{"compound": "m-ZrO2", "system": "complex of a Si dopant on a Zr site and an O interstitial (Si_Zr–O_i), charge +1, spin 1/2, about C1 symmetry, nucleus: Zr with 7 O at 2.06 to 2.25 Å, 3.01 Å from the atom with the most spin", "method": "HSE", "remark": "the isotropic part is numerically unsure by about 3 MHz; the isotropic part lacks core polarization", "A(⁹¹Zr) principal value (smallest in magnitude) [MHz]": -4.48, "intermediate-magnitude principal value of the ⁹¹Zr hyperfine tensor [MHz]": -4.86, "largest-magnitude principal value of the ⁹¹Zr hyperfine tensor [MHz]": -11.0}
{"compound": "hafnium zirconium oxide (HfZrO4)", "space_group": "No. 7", "system": "complex of a La dopant on a Hf site and a La dopant on a Zr site (La_Hf–La_Zr), polar orthorhombic phase, Hf and Zr in alternate (001) planes, charge -1, spin 1/2, about C1 symmetry, nucleus: Zr with 7 O at 2.03 to 2.26 Å, 2.26 Å from the atom with the most spin", "method": "HSE", "remark": "this charge is never the stable one; the defect's images may have set the spin's place; the isotropic part is numerically unsure by about 3 MHz; the isotropic part lacks core polarization", "A(⁹¹Zr) principal value (smallest in magnitude) [MHz]": 3.35, "intermediate-magnitude principal value of the ⁹¹Zr hyperfine tensor [MHz]": 4.70, "largest-magnitude principal value of the ⁹¹Zr hyperfine tensor [MHz]": 5.02}